First-principles data

HSE06 hybrid DFT gives Al on Sn's site next to Sb on Sn's site in rutile SnO2 (space group P42/mnm) (charge +1, spin 1/2, about C1 symmetry, nucleus: Sn with 6 O at 2.06 to 2.09 Å, 3.67 Å from the atom with the most spin) (remark: the isotropic part lacks core polarization) a principal ¹¹⁹Sn hyperfine coupling constant of smallest magnitude of 20.5 MHz, a ¹¹⁹Sn hyperfine A-tensor eigenvalue with the second-largest absolute value of 21.5 MHz and a largest-magnitude principal value of the ¹¹⁹Sn hyperfine tensor of 22.0 MHz.